Crystal; Space group; Functional; Calculated band-gap energy [eV]
trigonal Nb4Ru2Mo3; P-3m1; HSE; 0.00